Computed values

An O atom (bonded to C) of intact adsorbed CO2 on a-Al2O3 (7.2 F/nm²) (areal coverage of 0.90 per square nanometer) was studied in r2SCAN ΔSCF on r2SCAN+rVV10 geometries (remark: not checked against measurements; one small patch, and a learned potential made the glass; the surface is metastable, as it has a lower form), where its O 1s CLS in the initial-state approximation, relative to O bonded to C in isolated CO2 molecules equals 2.00 eV. Within r2SCAN ΔSCF on r2SCAN+rVV10 geometries, an O atom (bonded to Ru; accepting an H bond from O) of intact adsorbed RuO4 on hydroxylated m-HfO2(-111) with 2.3 terminal OH, 2.3 bridging OH and 2.3 H2O per nm² (areal coverage of 0.76 per square nanometer) (remark: its lab check passed, but had no case like this; a bond of the surface opens) is found to have an initial-state contribution to the substrate-referenced oxygen 1s binding-energy shift of 1.87 eV. Within r2SCAN ΔSCF on r2SCAN+rVV10 geometries, a surface O atom (bonded to 2 La, and to C of the adsorbate; 0.9 Å above the adsorbate-free surface's top heavy atom) beside intact adsorbed HCOOH on bare hexagonal La2O3(0001) (coverage 0.83 per nm²) (remark: its lab check passed, but had no case like this; the substrate's O line converged slowly; at best metastable, as a reacted form is lower; a bond of the surface opens) is found to have an initial-state contribution to the substrate-referenced oxygen 1s binding-energy shift of 0.80 eV. An O atom (in CH3AlClO3; bonded to 2 O) of the adsorbed product of the step O-AlMeCl* + O3 → O-AlCl(CH2-OOOH)* (earlier: AlMe2Cl monomer binds at O-H and loses Me as CH4) on α-cristobalite SiO2(101) slab with single (Q3) silanols at a coverage of 4.9 nm⁻² (areal coverage of 0.61 per square nanometer) was studied in r2SCAN ΔSCF on r2SCAN+rVV10 geometries (remark: not checked against measurements; the product may have lower forms), where its initial-state part of the O 1s shift (relative to O bonded to 2 O in gaseous O3) equals -4.16 eV.